formula	case	functional	remark	result
HI* on tmm-precovered Ru(0001) (2.9 tmm/nm²)	1.02 nm² cell, tmm: trimethylenemethane	RPBE//rev-vdW-DF2	the same calculation in rev-vdW-DF2 missed its lab check on clean surfaces	adsorbate binding energy (negative = attractive) 0.07 eV
WF6/GaN(10-10)-(OH,H) with one OH on every top Ga and one H on every top N	undissociated, 1.01 molecules/nm²	ωB97M-V//r2SCAN+rVV10	not checked against measurements; at best metastable, as a reacted form is lower in r2SCAN+rVV10; a bond of the surface opens	electronic adsorption energy ΔE_ads, exothermic negative -1.36 eV